First-principles data

1. a-SiO₂ (4.1 OH/nm²), reaction [C2H3O2]* + Hf(OtBu)4 → OtBu* + [C2H3O2]Hf(OtBu)3 (Hf(OtBu)4 = tetrakis(tert-butoxo)hafnium) at a full inhibitor layer of acetic acid (bound by AcOH + OH* → C2H3O2* + H2O; 3.4 per nm²), less one molecule per cell,, 1.45 nm² supercell: ωB97M-V//r²SCAN+rVV10 (remark: not checked against measurements; one patch of a glass that a learned potential made; the slab has a lower form) transition-state level, with the zero of energy at the separated reactants -0.52 eV, activation energy Ea referenced to the adsorbed state 0.70 eV, energy of the adsorbed products relative to the separated reactants -0.64 eV, E(separated products) − E(separated reactants) -0.58 eV